First-principles data

Calculations on Pt substituting for Ni (next to 4 Ni) in Ni23B6 (Fm-3m) (1 in 23) with DFT-PBE yield a unit-cell edge length a of 10.49 Å, a mean dopant–neighbour distance over the 4 closest atoms of 2.474 Å and a volume change per atom of 1.330 %.